Calculated properties

We ran HSE06 hybrid DFT on the hydrogen interstitial neighboring substitutional beryllium on the boron site in cubic BAs (#216) (global-minimum configuration found for each charge state) (remark: the pair may not be bound; not checked against measurements) and found that its lowest eigenvalue of the elastic dipole tensor in charge state -2, with the Fermi level at the VBM (positive for lattice expansion) is 7.8 eV, its P_2 (principal elastic dipole components ordered P_1 ≤ P_2 ≤ P_3, positive = expansive), q = -2, E_F = E_VBM is 8.9 eV and its largest principal value of the elastic dipole tensor in charge state -2 with the Fermi level at the VBM (positive for lattice expansion) is 15.7 eV.

When the short-circuited TiN(111)/Pca2_1-Hf0.5Zr0.5O2(001)/TiN(111) heterostructure with each electrode terminated by its Ti plane (8 cation planes thick, ordered alloy, rock-salt TiN strained to fit the film, abrupt single-domain model, polarization counted from cubic fluorite, with Al in place of the metal of the electrode's first plane at its top interface) is calculated with PBEsol on r2SCAN+rVV10 geometries (remark: not checked against measurements), the net energy change on reversing the polarization from down to up is 0.20 J/m².

When gaseous SiBr2I2 (name: dibromodiiodosilane) is calculated with binary-encounter-Bethe (BEB) theory on G0W0 levels//ωB97X-D3(BJ) (remark: not checked against measurements), the electron collisional ionisation rate coefficient in a Maxwellian plasma with kT_e = 2 eV is 8.8e-16 m³/s, the electron collisional ionisation rate coefficient in a Maxwellian plasma with kT_e = 3 eV is 6.9e-15 m³/s, the electron collisional ionisation rate coefficient in a Maxwellian plasma with kT_e = 5 eV is 4.2e-14 m³/s and the electron collisional ionisation rate coefficient in a Maxwellian plasma with kT_e = 10 eV is 1.9e-13 m³/s.

When an In atom (neighbours O at 2.13, 2.14, 2.14 and 2.15 Å; H at 1.85 Å; nearest metal In at 3.28 Å; 1.85 Å from the defect) at interstitial H (charge -1; as H on metal; nearest metals In at 1.8 Å, In at 2.1 Å, Zn at 3.0 Å, In at 3.1 Å and In at 3.4 Å) in amorphous In-Ga-Zn oxide (In:Ga:Zn = 4:1:1) is calculated with HSE06 ΔSCF on r2SCAN geometries (remark: not checked against measurements; a learned potential made the glass; usually not the lowest form at this charge; without the cell's charged background, about 0.2 eV higher per unit of positive charge), the In 3d XPS binding energy shift vs. the mean over In atoms in the defect-free film is -0.05 eV.

When an H on metal at interstitial H (charge -1) in InGaZnO4 with an amorphous structure is calculated with LAK on r2SCAN geometries (remark: such values missed their lab check, which had only other elements; a learned potential made the glass; some sites aren't minima in HSE06; some sites include a lasting rearrangement of the glass; most sites probably have a lower form), the mean abs(C_Q) of ²H over 10 sites coordinated by 2 In is 0.060 MHz and the ⟨abs(C_Q)⟩ of ²H over 13 sites bonded to 1 In and 1 Zn is 0.067 MHz.

When a vacant gallium site neighboring substitutional magnesium on the gallium site in wurtzite GaN (#186) (spin-polarized, total moment 3 μB at charge state -1 and 2 μB at charge state -2) is calculated with DD-r2SCAN (remark: the spin is unsure; the pair isn't bound at some charges; the carrier moves to other atoms on the way, and a lower barrier may exist; such barriers missed their lab check, and real ones can be far lower), the ΔE_b for h⁺ capture (Marcus), initial charge state -2 is 0.86 eV.

We ran r2SCAN+rVV10 on a shorted capacitor of polar (Pca21) Hf0.5Zr0.5O2 (001) on Ti-ended TiN(111) and under Ta-ended TaN(111) (8 cation planes thick, ordered alloy, rock-salt TiN and rock-salt TaN strained to fit the film, abrupt single-domain model, polarization counted from cubic fluorite, polarized toward the top interface, at the interface that the polarization points toward) (remark: not checked against measurements) and found that its N_contacts/A for Hf(film)–Ta(electrode) is 15.1 per nm², its d_min(Hf_film–Ta_electrode) is 2.91 Å and its average Hf(film)–Ta(electrode) contact distance is 3.35 Å.

When a bilayer of H-WSeTe (Se-W-Te from the bottom) in AbA CbC stacking (site order: bottom to top, uppercase = anion) is calculated with optB86b-vdW (remark: not checked against measurements; sensitive to the choice of valence shells), the total energy relative to the AbA BaB configuration is 34.39 meV per unit cell and the interlayer distance between facing atomic planes is 3.455 Å.

We ran ωB97M-V/SMD//B3LYP-D4 with 12 explicit outer waters on the aqueous equilibrium [Ru(C10H13N2O8)(H2O)] ⇌ [Ru(C10H12N2O8)(H2O)]⁻ + H⁺ (ligand, in any protonation state: ethylenediaminetetraacetate) (remark: this method missed its lab check; the method's mean absolute error on like measurements is 1.6 log units; a structure keeps a stray imaginary mode) and found that its ionisation constant pKa at 25 °C is 1.1 and its ΔG° of reaction at 25 °C is 6.5 kJ mol⁻¹.

When the TS for cleavage of the W-O bond of the WO3 cluster model WO2(OH)-OWO2OH by acid hydrolysis with aqueous H3O⁺ (1 further explicit water, etchant at 1 mol/L, hydrolysis; at this point: W-O breaks) is calculated with B3LYP-D4/C-PCM, the length of the W–O bond to the leaving group is 2.656 Å and the magnitude of the imaginary vibrational frequency is 42 cm^-1.

We ran r2SCAN on an unrelaxed geometry taken from a crystal on gaseous Al2Cu2(OiPr)10 (from the solid, SG P21/c, 2 formula units in the primitive cell, crystallographic disorder modelled as ordered) and found that its energy of the S = 1 state relative to the broken-symmetry S = 0 state is 4.0 kJ/mol and its energy of the S = 0 state relative to the broken-symmetry S = 0 state is 47 kJ/mol.

When the reaction Al(N(CH3)3)* → Al* + N(CH3)3* on Al/Cu-terminated θ-CuAl2(101) is calculated with harmonic transition-state theory on RPBE//rev-vdW-DF2, the log10(k_1/s⁻¹), forward step, T = 200 °C is 7.2, the log10(k_1/s⁻¹), forward step, T = 300 °C is 8.3, the log10(k_1/s⁻¹), forward step, T = 400 °C is 9.0 and the lg(k_rev/s⁻¹) at 300 °C, site-normalised, unit coverages is 10.9.

When Sb on Ga's site in GaAl3P4 (P-43m) (an ordered alloy) is calculated with r2SCAN meta-GGA, the no. of unpaired electrons for defect charge +2 is 0.0, the no. of unpaired electrons for defect charge +1 is 1, the no. of unpaired electrons for defect charge 0 is 0.0 and the local magnetic moment on the Sb atom in charge state +1, within its PAW sphere is 0.10 μ_B.

When 2H-MoS2 (space group P63/mmc) with Sb replacing 1% of the S atoms (3.7×10²⁰ cm⁻³) (layered bulk, periodic dopants (q = 0), undoped r2SCAN+rVV10 cell, w/o SOC) is calculated with r2SCAN on r2SCAN+rVV10 geometries (remark: the same calculation in HSE06 missed its lab check), the optical effective mass along c of the undoped host in the rigid-band approximation at the same hole concentration is 0.913 m_0 and the optical effective mass perpendicular to the c axis of the undoped host in the rigid-band approximation at the same hole concentration is 0.734 m_0.

We ran rev-vdW-DF2 on the reaction Si2H6* + F* → SiH3SiH2* + HF* on Si-terminated C54-TiSi2(111) precovered with 15.4 F per nm² (1.36 nm² cell) (remark: this method missed its lab check on clean surfaces' barriers; the layer has a lower arrangement that the search missed; the surface itself rearranges; the layer rearranges into a lower form than its reference; may include a further rebuilding of the surface; it binds differently on the clean surface) and found that its change in apparent activation energy relative to the clean surface, both measured from the gas phase is 0.64 eV.

When substitutional magnesium on the silicon site in 3C-SiC (3C polytype, charge -1, spin 1/2, about C3v symmetry, nucleus: C with 3 Si at 1.82 to 1.83 Å and 1 Mg at 2.06 Å, 3.44 Å from the atom with the most spin, mean of 3 alike) is calculated with r2SCAN on HSE06 geometries (remark: in a test radical the isotropic part was over 25% off the all-electron value), the A_iso(¹³C) is 6.30 MHz and the dipolar ¹³C hyperfine coupling constant T (A∥ = a_iso + 2T) is 4.51 MHz.

When the ruthenium interstitial in wurtzite AlN (net charge +2 e) is calculated with PBEsol (partly with r2SCAN force constants) + T-matrix (remark: not checked against measurements; the defect's scattering is probably a little low; a charged defect's resonance can depend on the cell's size), the minimum resonant phonon-scattering frequency, sharp or broad, from the phase shifts δ(ω) is 5.9 THz.

We ran r2SCAN on r2SCAN+rVV10 geometries on a Cl atom (bonded to W) of intact adsorbed WOCl4 on clean TiN(100) surface (surface concentration Γ = 0.86 nm⁻²) and found that its ground-state partial charge on Cl from Bader analysis is -0.56 e.

We ran r2SCAN+rVV10 on an orthorhombic (Pca2_1) HfO2(001) ferroelectric capacitor with Mo(110) electrodes at zero bias (8 cation planes thick, bcc Mo strained to fit the film, abrupt single-domain model, polarization counted from cubic fluorite, with 1/2 O added for each outermost cation at its top interface, polarized toward the top interface, planes counted from the interface that the polarization points away from) (remark: not checked against measurements) and found that its mean cation Bader charge q_Bader in cation plane 7 is 2.65 e and its mean cation Bader charge q_Bader in cation plane 8 is 2.49 e.

We ran r2SCAN meta-GGA on Mg on In's site next to P on In's site in zinc-blende InP (F-43m) (charge 0, C1 symmetry, local vibrational mode: the 10th highest of 12 found about its light atoms, in a phonon gap) (remark: its lab check passed, but had no case like this; further local modes may be missing) and found that its harmonic wavenumber is 202 cm^-1 and its harmonic mode frequency ω (defect Mg as ²⁶Mg instead of ²⁴Mg) is 200 cm^-1.

We ran LAK on r2SCAN geometries on a Ga atom (bonded to 4 O at 1.82 to 1.98 Å) in amorphous InGaZnO_x (In/Ga/Zn molar ratio 3/1/1) (no defects, quench #5) (remark: such values missed their lab check; a learned potential made the glass) and found that its C_Q(⁷¹Ga) is 26.5 MHz.

We ran binary-encounter-Bethe (BEB) theory on G0W0 levels//ωB97X-D3(BJ) on gaseous SiH3(tBu) (name: (tert-butyl)silane) (remark: not checked against measurements) and found that its total electron-impact ionization cross section at 12 eV is 0.236 Å², its total electron-impact ionization cross section at 15 eV is 1.94 Å², its total electron-impact ionization cross section at 20 eV is 5.88 Å², its total electron-impact ionization cross section at 30 eV is 11.4 Å², its total electron-impact ionization cross section at 50 eV is 15.6 Å² and its total electron-impact ionization cross section at 70 eV is 16.3 Å².

We ran r2SCAN on HSE06 geometries on the lithium interstitial neighboring substitutional aluminum on the hafnium site in baddeleyite-type HfO2 (charge +1, spin 1/2, about C1 symmetry, nucleus: O with 3 Hf at 2.09 to 2.17 Å and 1 O at 2.17 Å, 2.17 Å from the atom with the most spin) and found that its nuclear quadrupole coupling constant of ¹⁷O is -5.99 MHz and its spin-up minus spin-down electron count in the atom's Voronoi cell is 0.433 electrons.

When an As vacancy with added H near the interface of Al2O3 on Ga-terminated GaAs(001) (1.7 Å into the GaAs from interface 1, the upper cation-terminated (001) face of GaAs against Al2O3) is calculated with HSE06 hybrid DFT (remark: one site in one model; the passivant doesn't stay bonded at the defect; its depth differs with its charge), the M_tot (spin) for charge state +3 is 1 μ_B, the length of the shortest bond formed by the H atom, with O, charge state +3 is 0.971 Å, the IAO charge of the H atom, charge state +3 is 0.41 e and the maximum on-site spin moment from Hirshfeld partitioning, on Ga, charge state +3 is 0.46 μ_B.

When the reaction In* + 3 F* + N2H4(g) → In vacancy + InF3(N2H4)(g) at a top In atom (originally bonded to 6 F) on InF3 surface with (01-12) orientation (1.17 nm² slab cell) is calculated with HSE06-D3(BJ)//r2SCAN+rVV10 (remark: not checked against measurements), the net reaction energy per atom removed is 3.33 eV.

We ran TASK on V_O–S complex near the a-HfO2/a-InGaZn4O7 interface (0.2 Å into the a-HfO2 from interface 1) (remark: one site in one model; shallow levels aren't counted; the passivant doesn't stay bonded at the defect; includes a wider rearrangement of the stack; a more oxidized form may be more stable; its depth differs with its charge) and found that its stable defect charge at E_F − E_V = 0, with E_V that of a-InGaZn4O7 is 6 e.

When the gas-phase dissociative ionization e⁻ + SiMe3(NHtBu) → SiMe3⁺ + NHtBu + 2 e⁻ is calculated with CCSD(T)//ωB97X-D3(BJ) (remark: not checked against measurements), the 0 K thermochemical threshold energy is 10.66 eV.

We ran HSE06 on r2SCAN+rVV10 geometries on planar-constrained hexagonal h-AlN doped with Zr on 6.25% of cation sites and charge-balanced by 2.08% cation vacancies (0% biaxial strain relative to the wurtzite phase's (0001) plane, one Al44Zr3N48 SQS cell) (remark: not checked against measurements) and found that its film energy relative to the wurtzite-type film is 322.6 meV per formula unit.

We ran r2SCAN+rVV10 on a C atom (in C3H7O; bonded to H, O and 2 C) of reacted acetone (turned into C3H7O (with H from the slab, on Si)) on hydrogen-terminated silicon (111) with one hydrogen atom on each outermost silicon atom (surface concentration Γ = 0.87 nm⁻²) (remark: other products may be lower) and found that its C–H bond length is 1.10 Å, its C–O bond length is 1.44 Å, its interatomic distance between bonded C atoms is 1.51 Å and its height above the topmost non-hydrogen atom of the adsorbate-free surface is 2.6 Å.

We ran r2SCAN + Landauer transport on C at the Σ9 (114)[1-10] symmetric tilt boundary in face-centred cubic Ir (interstitial impurity, 3.19 impurity atoms per nm²) (remark: this method missed its lab check on pure metals' clean boundaries; a lower structure may exist; may not be converged) and found that its segregation-induced change in GB specific resistance is 0.077 fΩ m², its resistance-area product is 0.627 fΩ m², its mean reflection coefficient for electrons is 56.3 % and its G/A (Landauer) is 0.8970 ×10¹⁵ S/m².

We ran RPBE ΔSCF on r2SCAN+rVV10 geometries on a C atom (in C2H6N; bonded to 3 H and N; one of 4 alike) of the adsorbed product of the step Ti(NMe2)3* → Ti(NMe2)2* + NMe2* (earlier: Ti(NMe2)4 dissociates at its bond to NMe2) on bare Cu(111) slab (surface concentration Γ = 1.14 nm⁻²) (remark: not checked against measurements; the product may have lower forms) and found that its core-level C 1s binding-energy shift (relative to C bonded to 3 H and N in gaseous Ti(NMe2)4, a mean over 8 such atoms, after adding the adsorbate-free surface's work function) is -0.98 eV.

We ran HSE06 hybrid DFT on an O atom (bonded to 4 Ga at 1.87 to 2.09 Å; 3.3 Å into the β-Ga2O3 from the interface) in a stack of amorphous SiO2 on the (001) surface of β-Ga2O3 (remark: one small model of the interface) and found that its net charge on O from ground-state IAO population analysis is -0.75 e.